Computed values

formula  symmetry  method  remark  total energy with respect to the P-42m structure [meV/atom]
zinc aluminum telluride (ZnAl2Te4)  No. 82  HSE06  doubtful: it includes the strain energy of another functional's geometry  -8.76